WC predicts that Mg3Hf2TiIr3Al3 (space group Imm2) (remark: doubtful: it includes the strain energy of another functional's geometry) has a MgTiIrAl–MgHfIrAl mixing energy (F-43m endmembers as reference) of 0.904 meV atom⁻¹.